Calculated properties

Crystal & Symmetry & Case & Theory & Remark & Result \\
\hline
beta-Ga$_{2}$O$_{3}$ & C2/m, #12 & Mo dopant on a Ga site (Mo$_{Ga}$), charge 0, spin 3/2, on the Ga site with 6 O at a mean 2.00 Å, about Cs symmetry, nucleus: Ga with 4 O at 1.83 to 1.86 Å, 3.33 Å from the atom with the most spin & DD-PBE0 on HSE06 geometries & - & quadrupole coupling eQVzz/h of ⁶⁹Ga 18.4 MHz; net spin on the atom (in its Voronoi cell) 0.004 electrons \\
diffusion of the interstitial O along the (103)[010] symmetric tilt grain boundary in C11b MoSi2 & - & - & r2SCAN & not checked against measurements & segregation energy from the same defect in bulk MoSi2 (negative if bound) -1.27 eV \\
a-InZnO (In:Zn = 1:5) & - & Zn atom (bonded to 4 O; 3.76 Å from the defect) at an O vacancy holding one H (charge -1; as H on metal; the missing O was bonded to 1 In and 3 Zn; nearest metals Zn at 1.8 Å, Zn at 2.0 Å, Zn at 2.2 Å, In at 2.7 Å and Zn at 3.0 Å) & r2SCAN & such values missed their lab check; a learned potential made the glass; it may ionize in a larger cell; metals trap two of the electrons, and in HSE06 such forms are almost never as stable as charge +1; includes a lasting rearrangement of the glass & quadrupole coupling C_Q of ⁶⁷Zn 24.6 MHz; field-gradient asymmetry η 0.51 \\
hydrogen-terminated germanium (111) with one Ge-H bond per top-layer atom & - & etch step (*Ge)GeCl3 → *GeCl + GeCl2(g) (GeCl2 leaving; once the site has reacted with 2 HCl), 1.25 nm² slab model & rev-vdW-DF2//r2SCAN+rVV10 & r2SCAN+rVV10 missed its lab check on barriers & activation barrier 0.66 eV; overall barrier (largest rise from any state to a later one, desorption included) 0.78 eV \\
a-In–Ga–Zn–O with cation ratio In:Ga:Zn = 2:1:3 & - & Zn atom (bonded to 4 O at 1.95 to 2.07 Å), pristine structure from quench run 3 & LAK on r2SCAN geometries & such values missed their lab check; a learned potential made the glass & quadrupole coupling C_Q of ⁶⁷Zn 25.0 MHz \\
a-InZnO (In:Zn = 1:1) & - & Zn atom (bonded to 4 O; 3.70 Å from the defect) at interstitial H (charge +1; as a hydroxyl; nearest metals Zn at 2.3 Å, Zn at 2.3 Å, Zn at 2.6 Å, In at 2.6 Å and In at 2.8 Å) & LAK on r2SCAN geometries & such values missed their lab check; a learned potential made the glass & quadrupole coupling C_Q of ⁶⁷Zn 19.8 MHz \\
β-Si$_{3}$N$_{4}$ & P6$_{3}$/m, #176 & Mg–C defect pair (Mg$_{Si}$–C$_{N}$), charge 0, spin 1/2, on the N site with 3 Si at a mean 1.73 Å, about C1 symmetry, nucleus: Si with 3 N at 1.71 to 1.73 Å and 1 C at 1.91 Å, 1.91 Å from the atom with the most spin, the higher in isotropic coupling's size of 2 such & HSE06 & - & net spin on the atom (in its Voronoi cell) 0.002 electrons; net s spin on the atom (in its PAW sphere) -0.003 electrons; net p spin on the atom (in its PAW sphere) -0.005 electrons; net d spin on the atom (in its PAW sphere) 0.005 electrons \\
w-AlN & - & vacancy–S defect pair (V$_{Al}$–S$_{N}$), charge -1, spin 1/2, about C1 symmetry, nucleus: N with 4 Al at 1.88 to 1.90 Å, 2.89 Å from the atom with the most spin, the lower in isotropic coupling's size of 2 such & HSE06 & - & isotropic ¹⁴N hyperfine coupling a 3.70 MHz; axial ¹⁴N hyperfine coupling b (A∥ = a + 2b) 1.83 MHz; quadrupole coupling eQVzz/h of ¹⁴N -0.04 MHz; net spin on the atom (in its Voronoi cell) 0.031 electrons; net s spin on the atom (in its PAW sphere) 0.002 electrons; net p spin on the atom (in its PAW sphere) 0.022 electrons \\